Calculated properties

reduced-density amorphous InGaZnO₄ (ρ = 5.53 g cm⁻³), O atom (bonded to 2 In and 2 Zn at 1.96 to 2.25 Å), pristine, quenched model 6 by LAK on r²SCAN geometries (remark: such values missed their lab check; a learned potential made the glass; the sign means little, as η is near 1) → quadrupole coupling C_Q of ¹⁷O -1.81 MHz